Computed values

Crystal  Symmetry  System  Method  Remark  Calculated bandgap [eV]
ordered Ge₀.₅Si₀.₅O₂  Cmmm  ε_[001] = +2%, uniaxial  GW (G0W0 from PBE)  -  5.11
Hf₃Sn₃N₈  R-3m  -  DFT (PBE)  doubtful: the gap is so narrow that the bands may be crossed or inverted  0.08
antifluorite disodium selenide  -  (110) biaxial strain, ε = -1%  GW (G0W0 from PBE)  -  3.57
ordered ZrS₀.₅Se₁.₅  P3m1  -  rev-vdW-DF2  -  0.23
SrCdPF  P4/nmm  -  r2SCAN0  -  2.97
HfMoCN  P3m1  (0001) biaxial strain, ε = -3%  LAK  -  0.00
HfTiNb₂N₄  P2/m  (001) biaxial strain, ε = +0.75%  DFT (r2SCAN)  -  0.00
InGa₂As₃  I-4m2  (001) biaxial strain, ε = +2.4%  DFT (r2SCAN)  -  0.28
Cs₂Se (dicesium selenide)  P6₃/mmc  -  HSE06@PBE  -  2.71
TiSnS₄  P-3m1  (0001) biaxial strain, ε = +2.4%  GW (G0W0 from PBE)  -  1.08
Ta₄Nb₃C₇  R-3m  (0001) biaxial strain, ε = +2%  DFT (PBE)  -  0.00
LiAu₆Cd  P4/mmm  -  DFT (PBEsol)  -  0.00